Calculated properties

We ran AM05 on NbMo (Imma) and found that its near-Fermi-level density of states (DOS, window half-width ≈ 0.2 eV) is 0.583 states/eV per atom, its mean Fermi velocity ⟨v_F⟩ is 6.773 10⁵ m/s and its energy per atom referenced to the CsCl-type structure is 7.85 meV atom⁻¹.
We ran AM05 on BaMgPd2Zn2 (P-3m1) and found that its near-Fermi-level density of states (DOS, window half-width ≈ 0.2 eV) is 0.423 states/eV per atom.
When Co3Ga2Ge (Cmmm) is calculated with DFT (LDA), the near-Fermi-level density of states (DOS, window half-width ≈ 0.2 eV) is 0.672 states/eV per atom, the spin polarisation in the vicinity of the Fermi level is 21.08 % and the largest atomic spin magnetic moment is 0.404 μ_B.
When Ca2Mg3Pd (R-3m) is calculated with WC (remark: doubtful), the near-Fermi-level density of states (DOS, window half-width ≈ 0.2 eV) is 0.549 states/eV per atom.
When Al2Y (I4/mmm) is calculated with DFT (r2SCAN), the near-Fermi-level density of states (DOS, window half-width ≈ 0.2 eV) is 0.659 states/eV per atom, the mean Fermi velocity ⟨v_F⟩ is 5.575 10⁵ m/s, the Drude plasma energy ħω_p averaged over directions is 6.275 eV, the ω_p (basal plane) is 7.171 eV, the ρ × λ (directional average) is 10.54 10⁻¹⁶ Ω m² and the resistivity–mean free path product in the basal plane is 8.586 10⁻¹⁶ Ω m².
We ran SCAN on YCuAu4 (R3m) and found that its near-Fermi-level density of states (DOS, window half-width ≈ 0.2 eV) is 0.519 states/eV per atom.
When molybdenum diarsenide (P63/mmc) (fixed CrAs2 cell) is calculated with HSE12s, the near-Fermi-level density of states (DOS, window half-width ≈ 0.2 eV) is 0.048 states/eV per atom.
When BaAu3Ga (I4mm) is calculated with LDA (VWN), the near-Fermi-level density of states (DOS, window half-width ≈ 0.2 eV) is 0.444 states/eV per atom.